First-principles data

crystal	space group	system	method	CBM effective mass [m₀]
Ba3Ti2O7	Fmm2	-	DFT-PBE	0.84
cubic CaHfO3	-	at 6 GPa	rVV10	0.51